{"formula": "AlCu", "sg": "R-3m", "xc": "DFT-LDA", "N(E) within ~0.2 eV of EF [states/eV per atom]": 0.304, "average Fermi velocity [10⁵ m/s]": 9.684, "direction-averaged Drude plasma frequency [eV]": 8.506, "in-plane Drude plasma frequency [eV]": 8.930, "intraband plasma frequency ωp (E ∥ c) [eV]": 7.587, "product of resistivity and electron mean free path, averaged over directions [10⁻¹⁶ Ω m²]": 7.333}
{"formula": "ScAlN2", "sg": "P4/mmm", "case": "-0.5% uniaxial strain along [110]", "xc": "GGA-PBEsol", "theoretical band gap [eV]": 0.58}